We ran PBE on Li<sub>6</sub>NBr<sub>3</sub> (I4/m) (under uniaxial strain of -3% in the [100] direction) and found that its lattice constant c is 9.005 Å, its density is 2.772 g/cm³, its mean distance to the nearest neighbour is 2.147 Å, its shortest distance from Li to its first shell of neighbours is 1.910 Å, its longest distance from Li to its first shell of neighbours is 1.924 Å and its mean transverse strain is 0.652 %. When Zr<sub>6</sub>TiTe<sub>2</sub> (P-62m) is calculated with LDA, the volume is 20.8 Å³/atom. When Co3S4 (Fd-3m) (+1.5% uniaxial strain along [001], other dimensions held) is calculated with MACE-MPA-0 (machine-learned potential), the energy relative to the unstrained cell is 2.016 meV/atom and the uniaxial stress, positive in tension is 2.962 GPa. When NbWSi<sub>4</sub> (C2/m) (under uniaxial strain of -0.75% in the [010] direction) is calculated with PBE, the longest distance from W to its first shell of neighbours is 2.683 Å and the mean transverse strain is 0.210 %.